DFT results

Q: What does r2SCAN give for the La4Pt3Ga (001) surface (Pmm2) (remark: on the first side of (001), C next to La, H to La and Pt)?
A: The barrier to splitting adsorbed CH4 in r2SCAN is 0.91 eV, the barrier to splitting gaseous CH4 in r2SCAN is 0.757 eV, the energy of CH4's fragments side by side in r2SCAN is -0.04 eV and the transition-state energy for splitting CH4 in r2SCAN is 0.76 eV.

Q: What does r2SCAN give for the Ti5Sb (010) surface (Cmmm) (remark: on the Ti side of (010), next to Ti)?
A: The barrier to splitting adsorbed CH4 in r2SCAN is 0.67 eV, the barrier to splitting gaseous CH4 in r2SCAN is 0.576 eV, the energy of CH4's fragments side by side in r2SCAN is -0.99 eV and the transition-state energy for splitting CH4 in r2SCAN is 0.58 eV.

Q: What does r2SCAN give for the (10-10) surface of Ti5Ta (P-62m) (remark: on (10−10), next to Ti)?
A: The barrier to splitting adsorbed CH4 in r2SCAN is 0.62 eV, the barrier to splitting gaseous CH4 in r2SCAN is 0.424 eV and the transition-state energy for splitting CH4 in r2SCAN is 0.42 eV.

Q: What does r2SCAN give for the Ag2ZnSiTe3S (010) surface (Cm) (remark: on (010), C next to Zn, H to Te)?
A: The barrier to splitting adsorbed CH4 in r2SCAN is 1.81 eV, the barrier to splitting gaseous CH4 in r2SCAN is 1.694 eV, the energy of CH4's fragments side by side in r2SCAN is 1.13 eV and the transition-state energy for splitting CH4 in r2SCAN is 1.69 eV.

Q: What does r2SCAN give for the (001) surface of HfZr4N5 (I4/m) (remark: on (001), C next to Hf, H to Hf and N)?
A: The barrier to splitting adsorbed CH4 in r2SCAN is 1.29 eV, the barrier to splitting gaseous CH4 in r2SCAN is 1.143 eV and the transition-state energy for splitting CH4 in r2SCAN is 1.14 eV.

Q: What does r2SCAN give for the InGa7As8 (110) surface (F-43m) (remark: on the GaAs side of (110), C next to Ga, H to As and Ga)?
A: The barrier to splitting adsorbed CH4 in r2SCAN is 1.90 eV, the barrier to splitting gaseous CH4 in r2SCAN is 1.815 eV and the transition-state energy for splitting CH4 in r2SCAN is 1.81 eV.

Task: estimate the r2SCAN result for the LaAuIn (11-21) surface (P-62m) (remark: on the AuIn side of (11−21), C next to La, H to In and La).
Answer: barrier to splitting adsorbed CH4 in r2SCAN 1.03 eV, barrier to splitting gaseous CH4 in r2SCAN 0.816 eV, energy of CH4's fragments side by side in r2SCAN 0.22 eV and transition-state energy for splitting CH4 in r2SCAN 0.82 eV

Task: estimate the r2SCAN result for the ScWTc2 (110) surface (Fm-3m) (remark: on (110), next to Sc and Tc).
Answer: barrier to splitting adsorbed CH4 in r2SCAN 0.48 eV, barrier to splitting gaseous CH4 in r2SCAN 0.361 eV and transition-state energy for splitting CH4 in r2SCAN 0.36 eV

Task: estimate the r2SCAN result for the CrB-type tantalum monoboride (111) surface (remark: on (111), C next to Ta, H to B and Ta).
Answer: barrier to splitting adsorbed CH4 in r2SCAN 0.79 eV, barrier to splitting gaseous CH4 in r2SCAN 0.509 eV, energy of CH4's fragments side by side in r2SCAN -0.07 eV and transition-state energy for splitting CH4 in r2SCAN 0.51 eV

Task: estimate the r2SCAN result for the magnesium germanium diarsenide (110) surface (I-42d) (remark: on (110), C next to Mg, H to As).
Answer: barrier to splitting adsorbed CH4 in r2SCAN 1.76 eV, barrier to splitting gaseous CH4 in r2SCAN 1.62 eV, energy of CH4's fragments side by side in r2SCAN 1.27 eV and transition-state energy for splitting CH4 in r2SCAN 1.62 eV

Q: What does r2SCAN give for the Zr2CoCuSn2 (100) surface (I-42d) (remark: on (100), next to Co)?
A: The barrier to splitting adsorbed CH4 in r2SCAN is 0.34 eV and the transition-state energy for splitting CH4 in r2SCAN is -0.07 eV.

Q: What does r2SCAN give for the wurtz-stannite AgCd2GaS4 (110) surface (remark: on (110), C next to Cd, H to Cd and S)?
A: The barrier to splitting adsorbed CH4 in r2SCAN is 2.01 eV, the barrier to splitting gaseous CH4 in r2SCAN is 1.872 eV and the transition-state energy for splitting CH4 in r2SCAN is 1.87 eV.

Q: What does r2SCAN give for the mu-Ta6Ni7 (0001) surface (remark: on the TaNi side of (0001), C next to Ta, H to Ni and Ta)?
A: The barrier to splitting adsorbed CH4 in r2SCAN is 0.65 eV, the barrier to splitting gaseous CH4 in r2SCAN is 0.324 eV, the energy of CH4's fragments side by side in r2SCAN is -0.59 eV and the transition-state energy for splitting CH4 in r2SCAN is 0.32 eV.

Task: estimate the r2SCAN result for the neodymium diselenide (100) surface (P2_1/c) (remark: on (100), C next to Nd, H to Se).
Answer: barrier to splitting adsorbed CH4 in r2SCAN 2.48 eV, barrier to splitting gaseous CH4 in r2SCAN 2.363 eV, energy of CH4's fragments side by side in r2SCAN 2.22 eV and transition-state energy for splitting CH4 in r2SCAN 2.36 eV

Task: estimate the r2SCAN result for the NaGaTe2 (100) surface (I4/mcm) (remark: on (100), C next to Ga, H to Te).
Answer: barrier to splitting adsorbed CH4 in r2SCAN 2.52 eV, barrier to splitting gaseous CH4 in r2SCAN 2.434 eV, energy of CH4's fragments side by side in r2SCAN 1.64 eV and transition-state energy for splitting CH4 in r2SCAN 2.43 eV

Q: What does r2SCAN give for the LiPr2Zn16 (0001) surface (R3m) (remark: on the PrZn3 side of (0001), C next to Pr, H to Pr and Zn)?
A: The barrier to splitting adsorbed CH4 in r2SCAN is 1.56 eV, the barrier to splitting gaseous CH4 in r2SCAN is 1.309 eV, the energy of CH4's fragments side by side in r2SCAN is 0.89 eV and the transition-state energy for splitting CH4 in r2SCAN is 1.31 eV.

Task: estimate the r2SCAN result for the (011) surface of SrZn2 (Imma) (remark: on (011), C next to Sr, H to Sr and Zn).
Answer: barrier to splitting adsorbed CH4 in r2SCAN 1.35 eV, barrier to splitting gaseous CH4 in r2SCAN 1.22 eV, energy of CH4's fragments side by side in r2SCAN 0.57 eV and transition-state energy for splitting CH4 in r2SCAN 1.22 eV

Task: estimate the r2SCAN result for the (010) surface of marcasite-type NiSe2 (Pnnm) (remark: on (010), next to Ni).
Answer: barrier to splitting adsorbed CH4 in r2SCAN 1.83 eV, barrier to splitting gaseous CH4 in r2SCAN 1.746 eV and transition-state energy for splitting CH4 in r2SCAN 1.75 eV

Task: estimate the r2SCAN result for the (10-10) surface of wurtzite MgTe (P63mc) (remark: on (10−10), C next to Mg, H to Te).
Answer: barrier to splitting adsorbed CH4 in r2SCAN 2.17 eV, barrier to splitting gaseous CH4 in r2SCAN 2.043 eV, energy of CH4's fragments side by side in r2SCAN 2.01 eV and transition-state energy for splitting CH4 in r2SCAN 2.04 eV

Q: What does r2SCAN give for the (211) surface of YMgRhIn3 (Pmma) (remark: on (211), next to Rh)?
A: The barrier to splitting adsorbed CH4 in r2SCAN is 0.88 eV, the barrier to splitting gaseous CH4 in r2SCAN is 0.657 eV and the transition-state energy for splitting CH4 in r2SCAN is 0.66 eV.

Task: estimate the r2SCAN result for the Dy2Ni3Si5 (101) surface (Ibam) (remark: on (101), next to Ni).
Answer: barrier to splitting adsorbed CH4 in r2SCAN 1.07 eV, barrier to splitting gaseous CH4 in r2SCAN 0.826 eV and transition-state energy for splitting CH4 in r2SCAN 0.83 eV

Q: What does r2SCAN give for the (0001) surface of Dy2AuZn16 (R3m) (remark: on the DyZn3 side of (0001), C next to Dy, H to Dy and Zn)?
A: The barrier to splitting adsorbed CH4 in r2SCAN is 1.35 eV, the barrier to splitting gaseous CH4 in r2SCAN is 1.131 eV and the transition-state energy for splitting CH4 in r2SCAN is 1.13 eV.

Task: estimate the r2SCAN result for the Er3CuGa3 (20-1) surface (C2/m) (remark: on (20−1), C next to Er, H to Er and Ga).
Answer: barrier to splitting adsorbed CH4 in r2SCAN 1.07 eV, barrier to splitting gaseous CH4 in r2SCAN 0.867 eV, energy of CH4's fragments side by side in r2SCAN 0.13 eV and transition-state energy for splitting CH4 in r2SCAN 0.87 eV

Task: estimate the r2SCAN result for the Sc2Ir2Al (001) surface (Immm) (remark: on (001), C next to Sc, H to Ir and Sc).
Answer: barrier to splitting adsorbed CH4 in r2SCAN 1.01 eV, barrier to splitting gaseous CH4 in r2SCAN 0.836 eV and transition-state energy for splitting CH4 in r2SCAN 0.84 eV

Task: estimate the r2SCAN result for the (100) surface of Tl2GeSe3 (P-1) (remark: on (100), C next to Ge, H to Ge and Se).
Answer: barrier to splitting adsorbed CH4 in r2SCAN 3.00 eV, barrier to splitting gaseous CH4 in r2SCAN 2.923 eV and transition-state energy for splitting CH4 in r2SCAN 2.92 eV

Task: estimate the r2SCAN result for the chalcopyrite cadmium germanium diphosphide (110) surface (I-42d) (remark: on (110), C next to Ge, H to P).
Answer: barrier to splitting adsorbed CH4 in r2SCAN 1.61 eV, barrier to splitting gaseous CH4 in r2SCAN 1.518 eV, energy of CH4's fragments side by side in r2SCAN -0.62 eV and transition-state energy for splitting CH4 in r2SCAN 1.52 eV

Q: What does r2SCAN give for the (011) surface of Sc5Ni4Ge6 (Immm) (remark: on the ScGe side of (011), C next to Sc, H to Ge and Sc)?
A: The barrier to splitting adsorbed CH4 in r2SCAN is 1.15 eV, the barrier to splitting gaseous CH4 in r2SCAN is 0.959 eV, the energy of CH4's fragments side by side in r2SCAN is 0.30 eV and the transition-state energy for splitting CH4 in r2SCAN is 0.96 eV.

Q: What does r2SCAN give for the NbPtGe (210) surface (Pnma) (remark: on (210), C next to Nb, H to Nb and Pt)?
A: The barrier to splitting adsorbed CH4 in r2SCAN is 1.02 eV, the barrier to splitting gaseous CH4 in r2SCAN is 0.782 eV and the transition-state energy for splitting CH4 in r2SCAN is 0.78 eV.

Q: What does r2SCAN give for the Sc2Ni3Ge4 (101) surface (Cmce) (remark: on (101), C next to Sc, H to Ni and Sc)?
A: The barrier to splitting adsorbed CH4 in r2SCAN is 1.15 eV, the barrier to splitting gaseous CH4 in r2SCAN is 0.91 eV, the energy of CH4's fragments side by side in r2SCAN is 0.37 eV and the transition-state energy for splitting CH4 in r2SCAN is 0.91 eV.

Task: estimate the r2SCAN result for the YMgAu (11-21) surface (P-62m) (remark: on the MgAu side of (11−21), next to Y).
Answer: barrier to splitting adsorbed CH4 in r2SCAN 1.06 eV, barrier to splitting gaseous CH4 in r2SCAN 0.899 eV and transition-state energy for splitting CH4 in r2SCAN 0.90 eV

Task: estimate the r2SCAN result for the SrCu4In2 (100) surface (I4/mcm) (remark: on (100), C next to Cu and Sr, H to Cu).
Answer: barrier to splitting adsorbed CH4 in r2SCAN 1.54 eV, barrier to splitting gaseous CH4 in r2SCAN 1.356 eV, energy of CH4's fragments side by side in r2SCAN 0.56 eV and transition-state energy for splitting CH4 in r2SCAN 1.36 eV

Q: What does r2SCAN give for the (11-20) surface of LaMo6S8 (R-3) (remark: on (11−20), C next to Mo, H to Mo and S)?
A: The barrier to splitting adsorbed CH4 in r2SCAN is 1.39 eV, the barrier to splitting gaseous CH4 in r2SCAN is 1.145 eV and the transition-state energy for splitting CH4 in r2SCAN is 1.14 eV.